Simulation summary

| compound | theory | remark | d(ad–Cl), shortest, most stable site [angstrom] | adatom height at the lowest-energy site, relative to the outermost atom of the clean surface [angstrom] | Bader charge at the lowest-energy site [e] | magnitude of the Hirshfeld atomic spin population N↑ − N↓ of the adatom at the minimum-energy site [μ_B] |
|---|---|---|---|---|---|---|
| single aluminum adatom on the silicon (100)-(2×1) surface with one chlorine atom bonded to every dimer atom | r2SCAN+rVV10 | a lower site between the capping atoms may have been missed; may depend on the cell and k-mesh | 2.82 | -0.96 | 0.94 | 0.00 |
| Ir adatom on Cl-covered Ir(111) (θ = 0.25 ML) | PBEsol | a lower site may have been missed; the adatom is metastable, as it's lower once it enters or rearranges the surface; the added element's arrangement is assumed | 2.24 | 0.10 | 0.32 | 0.00 |
| Cu adatom on Cl-covered Cu(111) (θ = 0.25 ML) | r2SCAN+rVV10 | the added element's arrangement is assumed | 2.14 | 0.18 | 0.56 | 0.00 |